Calculations on a-SiC$_2$H$_2$ (mass density 2.053 g cm⁻³) with r2SCAN+rVV10 (remark: a learned potential made the glass) yield an elastic modulus of 124 GPa, an avg. bond length of 1.818 Å, a formation energy per atom (E$_{form}$) of 0.0417 eV per atom and a calculated pressure of 2.4 GPa.
Calculations on a-Si$_{0.611}$C$_{0.389}$:H (5 at.% H, mass density 2.605 g cm⁻³) with r2SCAN+rVV10 (remark: a learned potential made the glass) yield an elastic modulus of 203 GPa, an avg. bond length of 2.013 Å, a formation energy per atom (E$_{form}$) of 0.200 eV per atom and a calculated pressure of -4.8 GPa.
Calculations on a-Si–N–O–H (57 at.% Si, 20 at.% N, 7 at.% O and 16 at.% H, mass density 2.526 g cm⁻³) with r2SCAN+rVV10 (remark: a learned potential made the glass) yield an elastic modulus of 126 GPa, an avg. bond length of 2.017 Å, a formation energy per atom (E$_{form}$) of -0.508 eV per atom and a calculated pressure of 3.8 GPa.
With r2SCAN+rVV10, we obtain for a-SiBC (atomic ratio Si:B:C = 29:38:33, mass density 2.112 g cm⁻³) (remark: a learned potential made the glass) an elastic modulus of 160 GPa, an avg. bond length of 1.841 Å, a formation energy per atom (E$_{form}$) of 0.344 eV per atom and a calculated pressure of -5.1 GPa.
Calculations on a-SiCN (atomic ratio Si:C:N = 54:13:33, mass density 2.894 g cm⁻³) with r2SCAN+rVV10 (remark: a learned potential made the glass) yield an elastic modulus of 235 GPa, an avg. bond length of 1.903 Å, a formation energy per atom (E$_{form}$) of -0.477 eV per atom and a calculated pressure of -2.0 GPa.
Calculations on a-SiCN (atomic ratio Si:C:N = 38:54:8, mass density 2.042 g cm⁻³) with r2SCAN+rVV10 (remark: a learned potential made the glass) yield an elastic modulus of 127 GPa, an avg. bond length of 1.822 Å, a formation energy per atom (E$_{form}$) of 0.390 eV per atom and a calculated pressure of -4.9 GPa.
Calculations on a-Si$_{0.337}$C$_{0.663}$:H (17 at.% H, mass density 1.859 g cm⁻³) with r2SCAN+rVV10 (remark: a learned potential made the glass) yield an elastic modulus of 110 GPa, an avg. bond length of 1.807 Å, a formation energy per atom (E$_{form}$) of 0.338 eV per atom and a calculated pressure of -3.4 GPa.
With r2SCAN+rVV10, we obtain for a-B$_4$H (mass density 1.748 g cm⁻³) (remark: a learned potential made the glass) an elastic modulus of 160 GPa, an average atomic coordination of 6.00, an avg. bond length of 1.790 Å, a formation energy per atom (E$_{form}$) of 0.149 eV per atom and a calculated pressure of -2.0 GPa.
With r2SCAN+rVV10, we obtain for amorphous Si52H41N7 at 2.156 g/cm³ (remark: a learned potential made the glass) an elastic modulus of 80.7 GPa, an average atomic coordination of 3.91, an avg. bond length of 2.192 Å, a formation energy per atom (E$_{form}$) of 0.0560 eV per atom and a calculated pressure of 6.5 GPa.
With r2SCAN+rVV10, we obtain for a-C:H (24 at.% H, mass density 1.823 g cm⁻³) (remark: a learned potential made the glass) an elastic modulus of 154 GPa, an average atomic coordination of 3.14, an avg. bond length of 1.438 Å, a formation energy per atom (E$_{form}$) of 0.314 eV per atom and a calculated pressure of -0.15 GPa.
Calculations on amorphous Si36H35C29 at 2.078 g/cm³ with r2SCAN+rVV10 (remark: a learned potential made the glass) yield an elastic modulus of 116 GPa, an avg. bond length of 1.910 Å, a formation energy per atom (E$_{form}$) of 0.0351 eV per atom and a calculated pressure of -2.6 GPa.
With r2SCAN+rVV10, we obtain for a-Si$_{0.361}$C$_{0.41}$N$_{0.229}$:H (17 at.% H, mass density 2.119 g cm⁻³) (remark: a learned potential made the glass) an elastic modulus of 125 GPa, an average atomic coordination of 3.42, an avg. bond length of 1.767 Å, a formation energy per atom (E$_{form}$) of -0.101 eV per atom and a calculated pressure of -2.0 GPa.
With r2SCAN+rVV10, we obtain for a-C:H (37 at.% H, mass density 2.080 g cm⁻³) (remark: a learned potential made the glass) an elastic modulus of 200 GPa, an average atomic coordination of 3.42, an avg. bond length of 1.476 Å, a formation energy per atom (E$_{form}$) of 0.202 eV per atom and a calculated pressure of 10 GPa.
With r2SCAN+rVV10, we obtain for a-B$_{0.421}$C$_{0.579}$:H (5 at.% H, mass density 2.449 g cm⁻³) (remark: a learned potential made the glass) an elastic modulus of 313 GPa, an average atomic coordination of 3.87, an avg. bond length of 1.593 Å, a formation energy per atom (E$_{form}$) of 0.384 eV per atom and a calculated pressure of 5.2 GPa.
With r2SCAN+rVV10, we obtain for a-Si$_{0.511}$C$_{0.489}$:H (10 at.% H, mass density 2.535 g cm⁻³) (remark: a learned potential made the glass) an elastic modulus of 222 GPa, an avg. bond length of 1.934 Å, a formation energy per atom (E$_{form}$) of 0.156 eV per atom and a calculated pressure of -7.5 GPa.
With r2SCAN+rVV10, we obtain for a-Si$_{0.935}$N$_{0.065}$:H (23 at.% H, mass density 2.195 g cm⁻³) (remark: a learned potential made the glass) an elastic modulus of 89.8 GPa, an average atomic coordination of 3.94, an avg. bond length of 2.279 Å, a formation energy per atom (E$_{form}$) of 0.133 eV per atom and a calculated pressure of 2.6 GPa.
With r2SCAN+rVV10, we obtain for a-Si–N–O (47 at.% Si, 43 at.% N and 10 at.% O, mass density 2.589 g cm⁻³) (remark: a learned potential made the glass) an elastic modulus of 179 GPa, an avg. bond length of 1.807 Å, a formation energy per atom (E$_{form}$) of -1.15 eV per atom and a calculated pressure of -4.8 GPa.